Calculated properties

We ran r²SCAN+rVV10 on Ir(001)/LaScO₃(010) (remark: this method failed a lab check: a work of adhesion's change between two substrates) and found that its separation work is 1.40 J/m^2, its W_adh (upper limit 2 × metal surface energy) is 1.40 J/m^2 and its contact angle θ is 127 degrees. When Cu2 Mn1 O4 (space group #141) is calculated with r²SCAN + spin-orbit coupling, the orbital moment of Mn for c-axis magnetisation is -0.006 μB, the orbital moment of O for c-axis magnetisation is -0.002 μB, the orbital moment per Mn atom (M ∥ a) is -0.012 μB and the orbital moment per O atom (M ∥ a) is -0.002 μB. When an yttrium vacancy in Au3 Sb4 Y3 (space group #220) is calculated with HSE06 (remark: further charges may be stable), the (-/3-) CTL above the VBM is 0.49 eV and the (-/3-) CTL below the CBM is 0.48 eV. When Ni3 Pd1 Pt3 (space group #148) is calculated with r2SCAN, the Pt-site V_zz is -2.78 ×10²¹ V/m² and the Pt-site field-gradient asymmetry parameter is 0.45. We ran PBE0 on MgCu2-type CePt₂ and found that its enthalpy of formation is -1.2 eV per atom. We ran r2SCAN on Ga3 Ir1 Sr2 (space group #194) and found that its magnitude of the Ir quadrupole coupling constant is 169 MHz and its highest nuclear quadrupole resonance frequency of iridium is 84.6 MHz. When Au1 Ca2 Co1 N1 (space group #123) is calculated with r²SCAN + spin-orbit coupling, the magnetic anisotropy energy density is -0.98 MJ/m³ and the magnetocrystalline anisotropy (MCA) is -0.55 meV per magnetic atom. We ran r²SCAN+rVV10 with HSE06 band edges on chlorine on the oxygen site in Ba3 O1 Sb2 (space group #55) (in the growth environment that most promotes this defect) (remark: further charges may be stable) and found that its defect formation energy at the valence band maximum (q = +1) is -0.35 eV. When n-type carriers in lanthanum hafnate pyrochlore is calculated with HSE06 + spin-orbit coupling, the maximum S²σ/τ at 300 K is 21 ×10¹⁰ W/(m K² s) and the maximum S²σ/τ at 900 K is 28 ×10¹⁰ W/(m K² s). When Au1 In1 Sc1 Zr1 (space group #99) is calculated with r2SCAN, the Au-site V_zz is -17.9 ×10²¹ V/m², the Au-site field-gradient asymmetry parameter is 0.00, the magnitude of the Au quadrupole coupling constant is 237 MHz and the highest nuclear quadrupole resonance frequency of gold is 118 MHz. When the Mössbauer signal from 193Ir nuclei in Ir3 Zr1 (space group #194) is calculated with r2SCAN, the quadrupolar splitting for Ir is 1.17 mm/s, the Ir-site V_zz is 7.55 ×10²¹ V/m² and the Ir-site field-gradient asymmetry parameter is 0.15. We ran r²SCAN+rVV10 shifted to the HSE06 gap on Fr1 S3 V1 (space group #2) and found that its long-wavelength refractive index is 2.56, its ion-clamped dielectric constant is 6.64, its refractive index at 589 nm is 2.66, its long-wavelength birefringence is 0.668, its optical birefringence at 589 nm is 0.585 and its direct absorption edge (α = 1 μm⁻¹) is 1.64 eV.